Relaxed structures from a DFT study of the gas-phase protolysis Ti(CH3O)3F + CH3OH → Ti(CH3O)4 + HF

They can include metastable forms and fragments. Learned potentials proposed many of the starting structures.

The reactants' complex (4 C, 1 F, 13 H, 4 O and 1 Ti atoms, singlet), relaxed in ωB97X-D3(BJ):
23
pbc="F F F"
Ti -0.104 -0.27 0.523
C 2.226 -1.824 1.516
H 2.828 -0.921 1.307
H 2.653 -2.675 0.958
H 2.285 -2.05 2.594
O 0.888 -1.623 1.139
C -0.739 -2.401 -1.427
H -0.118 -3.024 -0.761
H -0.264 -2.364 -2.423
H -1.73 -2.877 -1.534
O -0.886 -1.098 -0.912
C 1.59 1.993 -0.601
H 2.025 2.806 0.005
H 2.358 1.638 -1.309
H 0.737 2.395 -1.174
O 1.177 0.946 0.236
F -1.196 0.091 1.914
C -2.409 2.138 0.233
H -3.084 1.51 0.835
H -1.819 2.764 0.915
H -2.99 2.786 -0.443
O -1.483 1.344 -0.51
H -1.946 0.716 -1.082
